Computed values

With DFT-r2SCAN, we obtain for triclinic Ba₅Pu₂O₁₂ in P1̄ a c-axis hole effective mass of 2.6 m_0, a hole mass along an axis tilted 15° from [110] of 9.0 m_0 and a hole mass along an axis tilted 7° from [11̄0] of 31 m_0.
With DFT-HSE06, we obtain for monoclinic Zn₃Fe₃(AsO₄)₄ in P2₁/c a theoretical smallest direct band-gap energy Eg,dir of 2.38 eV.
With r2SCAN+rVV10, we obtain for monoclinic Hg₄I in C2/m an average Bader volume of Hg of 26.7 Å3 and an average Bader volume of I of 39.1 Å3.
Calculations on Cr2SeSCl2 in Pmm2 with r2SCAN+rVV10 yield an average Bader volume of Cr of 9.8 Å3, an average Bader volume of Se of 25.0 Å3, an average Bader volume of S of 23.7 Å3 and an average Bader volume of Cl of 27.8 Å3.
With DFT-HSE06, we obtain for ilmenite-type MnSnO₃ a theoretical VBM–CBM gap of 2.45 eV.
With DFT-HSE06, we obtain for rhombohedral Co₃VSe₄ in R3m a theoretical smallest direct band-gap energy Eg,dir of 1.73 eV.
Calculations on stillwellite-type SrBPO₅ with r2SCAN shifted to the HSE06 gap yield a zero-frequency electronic refractive index of 1.64, an electronic dielectric constant of 2.67, a refractive index n (λ = 589 nm) of 1.65, a double refraction at long wavelengths of 0.015, a birefringence (λ = 589 nm) of 0.015 and a νd of 89.
With DFT-r2SCAN, we obtain for orthorhombic Mg₈RhPd₂ in Immm an ε2 at 0.5 eV excluding the intraband (Drude) term of 53, an ε2 at 0.75 eV excluding the intraband (Drude) term of 36, an ε2 at 1 eV excluding the intraband (Drude) term of 38, an ε2 at 1.25 eV excluding the intraband (Drude) term of 27, an ε2 at 1.5 eV excluding the intraband (Drude) term of 18 and an ε2 at 2 eV excluding the intraband (Drude) term of 11.